We ran MACE-MPA-0 (machine-learned potential) on CaCoNi2Ga4 (R-3m) and found that its elastic stiffness c44 is 42.04 GPa, its Hill-averaged Poisson ratio is 0.281, its speed of sound (longitudinal, polycrystalline) is 4.606 km/s, its shear sound speed (polycrystalline) is 2.542 km/s and its Debye temperature from elastic constants is 335.0 K. We ran SevenNet-l3i5 (machine-learned potential) on Ti2RuNiSb2 (I-42d) and found that its elastic stiffness c44 is 41.84 GPa, its Hill-averaged Poisson ratio is 0.355, its speed of sound (longitudinal, polycrystalline) is 4.959 km/s, its shear sound speed (polycrystalline) is 2.353 km/s and its Debye temperature from elastic constants is 298.6 K.